Calculated properties

Task: estimate the LC-ωPBE-D3(BJ)/SMD//B3LYP-D4 result for Si–N bond cleavage by HF together with H3O⁺ in the silicon nitride cluster model Si(NH2)(OH)2-NHSiH3 in aqueous solution (3 extra explicit H2O, [preassociated etchant] = 1 M, associative mechanism) (remark: this method missed its lab check; the change with temperature is unreliable; probably overstates the barrier, as another protonated group would leave first; rough, as its top isn't a saddle; ωB97M-V's Si-N barriers are far below those from measured etch rates).
Answer: log10 of the Eyring rate per bond in s⁻¹ (80 °C, 1 mol/L of preassociated etchant) 8.3

Task: estimate the LAK on r2SCAN geometries result for a Ga atom (bonded to 4 O at 1.82 to 1.95 Å) in non-crystalline InGaZnO4 formed by cooling at 3 kelvin per picosecond (quenched sample no. 6, free of defects) (remark: such values missed their lab check; a learned potential made the glass).
Answer: quadrupole coupling C_Q of ⁷¹Ga 24.8 MHz

Task: estimate the G0W0@ωB97X-D3(BJ)//ωB97X-D3(BJ) result for gaseous AgH (name: silver monohydride) (remark: not checked against measurements).
Answer: binding energy of occupied level 1 (counted from the highest, with levels of like energy grouped) 9.1 eV, binding energy of occupied level 2 (counted from the highest, with levels of like energy grouped) 12.5 eV and binding energy of occupied level 3 (counted from the highest, with levels of like energy grouped) 13.4 eV

Task: estimate the hybrid DFT (HSE06) result for interstitial H near the interface of orthorhombic HfO2(100) on amorphous SiO2 (3.5 Å into the orthorhombic HfO2 from interface 1, bonded to 1 O at charge +1, bonded to 3 Hf at charge -1) (remark: one site in one model; the H stays a proton, with its electrons on the stack's own atoms; this method missed its lab check).
Answer: isotropic Hf-177 hyperfine coupling of the atom with the most spin (charge state 0) 0.8 MHz

Q: What does HSE06-D3//r2SCAN+rVV10 give for PH3 adsorbed on AlN(10-10), with one F on each top Al and one H on each top N (coverage 1.08 per nm², intact) (remark: not checked against measurements)?
A: The adsorption energy (negative if bound) is -0.46 eV.

Task: estimate the r2SCAN+rVV10//rev-vdW-DF2 result for cleavage of H from cyclo[CCH2CHCHCHCHCH2CH]*, yielding cyclo[CCCH2CHCHCHCHCH2]* and H*, on the (101) facet of Al/Cu-terminated θ-CuAl2 (remark: the same calculation in rev-vdW-DF2 missed its lab check; the surface itself rearranges).
Answer: activation barrier from the adsorbed reactant 1.44 eV

Q: What does r2SCAN on r2SCAN+rVV10 geometries give for the reaction Si-C + H2 → Si-H + H-C of one molecule with one Si-C bond in hydrogenated amorphous SiCN with 21 atomic percent hydrogen (simulated as Si46N32C26H28) (at the bond site of the lowest-energy saddle point identified) (remark: barely checked against measurements; the glass is a bond-switching model; this glass's gap and easiest reactions may be those of defects; probably about 0.2 eV too low, to judge by coupled cluster on molecules)?
A: The activation barrier (from the molecule's lowest state beside the bond) is 1.30 eV.

Task: estimate the rev-vdW-DF2 result for cyclo[CH(SiI)CHCHCHCH] species on mixed Ni/Si-terminated NiSi(010) (indexed in the b < a < c cell).
Answer: longest C-C bond length within the adsorbate 1.55 Å

Task: estimate the r2SCAN with HSE06 band edges result for a Pb_{In} center in ordered In0.5Al0.5P in P-4m2 (remark: this method missed its lab check).
Answer: highest stable charge 1 e and lowest stable charge -1 e

Task: estimate the r2SCAN + transition-state theory result for F_O in amorphous In-Ga-Zn-O (In:Ga:Zn = 4:1:1) (avg. over sites) (remark: a learned potential made the glass; not checked against measurements; a lower hop is often missed; one hop doesn't show how mobile it is).
Answer: log10 of the lowest-barrier hop's rate per second (charge +1, F moves to another place, at 100 °C) -8.6, log10 of the lowest-barrier hop's rate per second (charge +1, F moves to another place, at 250 °C) -2.3 and log10 of the lowest-barrier hop's rate per second (charge +1, F moves to another place, at 400 °C) 1.1

Q: What does r2SCAN + harmonic transition-state theory give for near-interface Si dangling bond (back bonds: 2 Si, 1 O) in SiO2 on Si(001) (1.2 Å into the Si from interface 1, total charge 0, reaction: Si-H + HCl → Si-Cl + H2) (remark: one path at one site in one model; the reactants have a lower arrangement; only H's modes are counted; no tunnelling; not checked against measurements)?
A: The kinetic isotope effect on the forward rate, hydrogen over deuterium (at 125 °C) is 1.7 and the kinetic isotope effect on the forward rate, hydrogen over deuterium (at 400 °C) is 1.5.

Task: estimate the HISS result for an O vacancy near the interface of amorphous SiO2 on β-Ga2O3(-201) (1.7 Å into the β-Ga2O3 from interface 2, at a site bonded to 3 Ga) (remark: one site in one model; shallow levels aren't counted; a nearby site is lower; a lower state of another sort isn't counted).
Answer: stable charge with the Fermi level at the VBM of β-Ga2O3 2 e and stable charge with the Fermi level at the CBM of β-Ga2O3 0.00 e

Task: estimate the r2SCAN on r2SCAN+rVV10 geometries result for a C atom (bonded to 3 H and Ga; one of 2 alike) of intact adsorbed GaMe3 on bare monoclinic HfO2(001) (coverage 0.95 per nm²) (remark: the surface is metastable, as it has a lower form).
Answer: Bader charge of C (ground state) -0.41 e, Bader charge of C (with the core hole, counting its charge) -1.23 e and adsorbate's gain of Bader electrons with the core hole (which overstates the charge transfer) 0.14

Task: estimate the RPBE on rescaled r2SCAN geometries result for the Si-F pair (Si on Ru's site and F off-centre on a vacant Ru site) in Ru in P63/mmc (supercell of 96 sites, pair distance 2.38 Å, ideal sites 2.65 Å apart, no shared host neighbours, F with 2 neighbouring Ru) (remark: the same calculation in r2SCAN missed its lab check on indium's pairs in Cu and Ag; may include binding to the vacancy beside F; the interaction reaches far, so further shells and periodic images may matter).
Answer: binding energy (positive if they attract) 0.445 eV

Task: estimate the HSE06-D3(BJ)//r2SCAN+rVV10 with a CCSD(T) cluster correction result for the etch step (*N)2Si(OH)2 + H2O(g) → (*N)Si(OH)3 + *NH (H2O breaking the Si-N back bond; once the site has reacted with 1 H2O) on β-Si3N4(10-10) with NH2 and NH coverages of 4.5 and 4.5 nm⁻² (supercell cross-section 1.32 nm²) (remark: r2SCAN+rVV10 missed its lab check on barriers; a lower path may exist).
Answer: activation barrier (from the adsorbed state) 2.50 eV, transition-state energy (relative to the separated reactants) 1.90 eV and reverse barrier 2.07 eV

Q: What does LC-ωPBE-D3(BJ)/SMD//B3LYP-D4 give for the aqueous oxidation of the Ge-Ge bond of Ge(GeH3)3-GeH3 (a cluster model of germanium) by peracetic acid with HF (3 further explicit waters, etchant at 1 mol/L, its parts already together, one-step oxidation) (remark: this method missed its lab check; the change with temperature is unreliable; B3LYP-D4 and ωB97M-V disagree, so the saddle may be misplaced; ωB97M-V's barriers for Ge and SiGe are far above those from measured etch rates)?
A: The log10 of the Eyring rate per bond in s⁻¹ (80 °C, 1 mol/L of preassociated etchant) is -14.7.